Calculated properties

MgHfNiCu [F-43m, #216], cobalt substitutional on copper (Co_Cu), sublattice concentration 1/8 by PBEsol -> substitution energy E_sub -0.3 eV
GeSi5C2 [P3m1], P substituting for C (next to 4 Si), 1 in 8 by MACE-MPA-0 (machine-learned potential) -> substitution energy E_sub -0.6 eV
Pt7Ni [Fm-3m, #225], silver substitutional on nickel (Ag_Ni), sublattice concentration 1/4 by HSE06 (remark: doubtful: the cells may be in different spin or electronic states, so their differences needn't come from the stated change) -> substitution energy E_sub -0.4 eV
Mg3La4 [Cmmm, #65], tin substitutional on magnesium (Sn_Mg), sublattice concentration 1/12 by PBEsol -> substitution energy E_sub -1.7 eV
SrCu2SnSb2 [P-3m1, #164], tellurium substitutional on antimony (Te_Sb), sublattice concentration 1/8 by PET-OMAD-S (machine-learned potential) -> substitution energy E_sub -0.4 eV
Ti2NbPd8 [P-1, #2], gold substitutional on palladium (Au_Pd) (site 1 of 4), sublattice concentration 1/24 by r2SCAN -> substitution energy E_sub 0.2 eV
Hg2As3Br [C2/c, #15], zinc substitutional on mercury (Zn_Hg), sublattice concentration 1/12 by r2SCAN+D3(BJ) (remark: doubtful: it includes the strain energy of another functional's geometry) -> substitution energy E_sub -0.4 eV
V2Ir3Zn [P4/mmm, #123], copper substitutional on zinc (Cu_Zn), sublattice concentration 1/4 by PET-OMAD-S (machine-learned potential) -> substitution energy E_sub 0.7 eV